Crystal, Symmetry, System, Method, Remark, Result, observed
CaAu3, I4/mmm, -, PBEsol, -, electronic DOS in a window of about ±0.2 eV centered on the Fermi energy 0.359 states/eV per atom; average vF 8.637 10⁵ m/s, -
Hf4C3N, R-3m, -0.5% biaxial strain in the (0001) plane, PBE, -, electronic DOS in a window of about ±0.2 eV centered on the Fermi energy 0.153 states/eV per atom; strain energy 1.116 meV atom⁻¹; average in-plane stress (tensile positive) -2.811 GPa, -
HfTiNb2N4, P2/m, "+1.5% (001) biaxial strain, out-of-plane dimension fixed", LDA, -, electronic DOS in a window of about ±0.2 eV centered on the Fermi energy 0.410 states/eV per atom, -
CdI2-type iron dichloride, -, at the lattice parameters of FeBr2, vdW-DF, -, electronic DOS in a window of about ±0.2 eV centered on the Fermi energy 1.347 states/eV per atom; average vF 0.794 10⁵ m/s; spin polarization ratio near the Fermi energy -100 %; largest on-site spin moment 3.649 μ_B, "unstrained FeCl2 (hexagonal, R-3m): ordered moment 4.4 μB (for Fe, neutron diffraction)"
TaW2Ge3Si3, I4mm, -, r2SCAN, -, electronic DOS in a window of about ±0.2 eV centered on the Fermi energy 0.217 states/eV per atom, -
PtMoSe4, P3m1, -, rev-vdW-DF2, doubtful, electronic DOS in a window of about ±0.2 eV centered on the Fermi energy 0.232 states/eV per atom, -
TiWAl6, C2/m, "under uniaxial strain of +3% in the [010] direction, other dimensions fixed", PBEsol, -, electronic DOS in a window of about ±0.2 eV centered on the Fermi energy 0.354 states/eV per atom; strain energy 9.532 meV atom⁻¹; axial stress under uniaxial loading (tensile positive) 6.522 GPa, -
CoNiGeSi, Pmn21, -, PBEsol, -, electronic DOS in a window of about ±0.2 eV centered on the Fermi energy 0.344 states/eV per atom, -
bcc columbium, -, -, AM05, -, electronic DOS in a window of about ±0.2 eV centered on the Fermi energy 1.484 states/eV per atom; average vF 5.702 10⁵ m/s, -
IrNi3GeSi3, Pm, -0.75% biaxial strain in the (001) plane, PBEsol, -, electronic DOS in a window of about ±0.2 eV centered on the Fermi energy 0.274 states/eV per atom; strain energy 1.485 meV atom⁻¹; average in-plane stress (tensile positive) -2.342 GPa, -
ZrNi5, F-43m, -, PBE, -, electronic DOS in a window of about ±0.2 eV centered on the Fermi energy 1.102 states/eV per atom, -
Mn3Fe3Sn2, P-6m2, -3% biaxial strain in the (0001) plane, r2SCAN, -, electronic DOS in a window of about ±0.2 eV centered on the Fermi energy 0.716 states/eV per atom; spin polarization ratio near the Fermi energy -41.94 %; largest on-site spin moment 2.803 μ_B, -